At the r2SCAN level, the 78 O atoms in amorphous gallium zinc oxide with an atomic Ga:Zn ratio of 1:5 (quenched, defect-free, sample ID 3) (remark: such values missed their lab check; a learned potential made the glass) shows a mean size of the quadrupole coupling C_Q of ¹⁷O (over all) of 2.94 MHz, a mean size of the quadrupole coupling C_Q of ¹⁷O (over the 16 bonded to 3 metals) of 4.57 MHz and a mean size of the quadrupole coupling C_Q of ¹⁷O (over the 60 bonded to 4 metals) of 2.51 MHz.
At the r2SCAN level, the 90 O atoms in amorphous In-Ga-Zn-O (In:Ga:Zn = 2:1:3) (quenched, defect-free, sample ID 4) (remark: such values missed their lab check; a learned potential made the glass) shows a mean size of the quadrupole coupling C_Q of ¹⁷O (over all) of 3.15 MHz, a mean size of the quadrupole coupling C_Q of ¹⁷O (over the 28 bonded to 3 metals) of 4.43 MHz, a mean size of the quadrupole coupling C_Q of ¹⁷O (over the 59 bonded to 4 metals) of 2.59 MHz and a mean size of the quadrupole coupling C_Q of ¹⁷O (over the 3 bonded to 5 metals) of 2.03 MHz.
At the HSE06 on r²SCAN geometries level, the 102 O atoms in amorphous In-Zn oxide (In:Zn = 5:1) (defect-free, quenched sample 6) (remark: such values missed their lab check; a learned potential made the glass) shows a mean size of the quadrupole coupling C_Q of ¹⁷O (over all) of 3.01 MHz, a mean size of the quadrupole coupling C_Q of ¹⁷O (over the 28 bonded to 3 metals) of 4.31 MHz and a mean size of the quadrupole coupling C_Q of ¹⁷O (over the 74 bonded to 4 metals) of 2.52 MHz.
At the r²SCAN with semicore states level, amorphous In-Ga-Zn-O (In:Ga:Zn = 3:2:1) (non-defective) (remark: such values missed their lab check; a learned potential made the glass) shows a mean size of the quadrupole coupling C_Q of ¹⁷O (mean over 8 quenched samples) of 3.73 MHz, a mean size of the quadrupole coupling C_Q of ¹⁷O (lowest of 8 quenched samples) of 3.62 MHz, a mean size of the quadrupole coupling C_Q of ¹⁷O (highest of 8 quenched samples) of 3.93 MHz, a scatter (1σ) of the mean size of the quadrupole coupling C_Q of ¹⁷O (over 8 quenched samples) of 0.10 MHz, a mean size of the quadrupole coupling C_Q of ⁶⁷Zn (mean over 8 quenched samples) of 21.6 MHz and a mean size of the quadrupole coupling C_Q of ⁶⁷Zn (lowest of 8 quenched samples) of 20.8 MHz.
At the HSE06 on r²SCAN geometries level, the 84 O atoms in amorphous In-Ga-Zn oxide (In:Ga:Zn = 1:3:6) (defect-free, quenched sample 7) (remark: such values missed their lab check; a learned potential made the glass) shows a mean size of the quadrupole coupling C_Q of ¹⁷O (over all) of 4.00 MHz, a mean size of the quadrupole coupling C_Q of ¹⁷O (over the 48 bonded to 3 metals) of 5.03 MHz and a mean size of the quadrupole coupling C_Q of ¹⁷O (over the 35 bonded to 4 metals) of 2.60 MHz.
At the r2SCAN level, the 102 O atoms in amorphous Ga-Zn oxide (Ga:Zn = 5:1) (defect-free, quenched sample 8) (remark: such values missed their lab check; a learned potential made the glass) shows a mean size of the quadrupole coupling C_Q of ¹⁷O (over all) of 4.83 MHz, a mean size of the quadrupole coupling C_Q of ¹⁷O (over the 84 bonded to 3 metals) of 5.21 MHz and a mean size of the quadrupole coupling C_Q of ¹⁷O (over the 16 bonded to 4 metals) of 2.81 MHz.
At the HSE06 on r²SCAN geometries level, the 108 O atoms in amorphous In-Ga oxide (In:Ga = 1:1) (defect-free, quenched sample 5) (remark: such values missed their lab check; a learned potential made the glass) shows a mean size of the quadrupole coupling C_Q of ¹⁷O (over all) of 4.57 MHz, a mean size of the quadrupole coupling C_Q of ¹⁷O (over the 80 bonded to 3 metals) of 5.15 MHz and a mean size of the quadrupole coupling C_Q of ¹⁷O (over the 27 bonded to 4 metals) of 2.96 MHz.
According to HSE06 on r²SCAN geometries, the 84 O atoms in amorphous indium zinc oxide with an atomic In:Zn ratio of 1:2 (quenched, defect-free, sample ID 4) (remark: such values missed their lab check; a learned potential made the glass) has a mean size of the quadrupole coupling C_Q of ¹⁷O (over all) of 2.76 MHz, a mean size of the quadrupole coupling C_Q of ¹⁷O (over the 12 bonded to 3 metals) of 4.10 MHz, a mean size of the quadrupole coupling C_Q of ¹⁷O (over the 68 bonded to 4 metals) of 2.52 MHz and a mean size of the quadrupole coupling C_Q of ¹⁷O (over the 4 bonded to 5 metals) of 2.71 MHz.
According to r2SCAN, the 105 O atoms in amorphous In-Ga-Zn-O (In:Ga:Zn = 10:1:1) (quenched, defect-free, sample ID 5) (remark: such values missed their lab check; a learned potential made the glass) has a mean size of the quadrupole coupling C_Q of ¹⁷O (over all) of 3.32 MHz, a mean size of the quadrupole coupling C_Q of ¹⁷O (over the 40 bonded to 3 metals) of 4.49 MHz and a mean size of the quadrupole coupling C_Q of ¹⁷O (over the 64 bonded to 4 metals) of 2.60 MHz.
At the r2SCAN level, the 108 O atoms in amorphous indium gallium oxide with an atomic In:Ga ratio of 3:1 (quenched, defect-free, sample ID 5) (remark: such values missed their lab check; a learned potential made the glass) shows a mean size of the quadrupole coupling C_Q of ¹⁷O (over all) of 3.13 MHz, a mean size of the quadrupole coupling C_Q of ¹⁷O (over the 41 bonded to 3 metals) of 4.52 MHz and a mean size of the quadrupole coupling C_Q of ¹⁷O (over the 66 bonded to 4 metals) of 2.29 MHz.